formula & case & functional & remark & Mn magnetic moment (Hirshfeld) [μ_B] & total magnetic moment [μ_B] \\
\hline
single Mn atom on suspended pristine graphene, 2% biaxial tension applied & at its final position after adsorption & r²SCAN+rVV10 & the spin state depends on the k-mesh & 5.50 & 5.01 \\